Computed values

We ran r²SCAN+rVV10 on an F atom (bonded to C, and to Si of the surface) of intact adsorbed hexafluorobutadiene on clean β-Si3N4(0001) surface (coverage 0.67 per nm²) (remark: the surface is metastable, as it has a lower form; at best metastable, as a reacted form is lower) and found that its F–C bond length is 1.45 Å, its fluorine–silicon bond distance to the surface is 1.83 Å and its height h above the top non-H atom of the adsorbate-free slab is 1.2 Å.